Computed values

- Ag2GaVTe4 (No. 82): DFT (LDA) unit-cell edge length a 6.150 Å, unit-cell edge length c 12.12 Å, theoretical density 6.135 g/cm^3, mean nearest-neighbour (NN) spacing 2.612 Å, shortest V nearest-neighbour distance 2.572 Å, distance from V to its farthest first-shell neighbor 2.572 Å